Q: What does vdW-DF3-opt2 give for a two-dimensional structure of Nb3S4 [P-3m1, #164] (2-layer)?
A: The density of states within about 0.2 eV of the Fermi level is 0.302 states/eV per atom.

Task: estimate the HSE result for Sn substituting for Ge (site 2 of 3) in CaGeO3 wollastonite [P-1] (1 in 6).
Answer: substitution energy 1.67 eV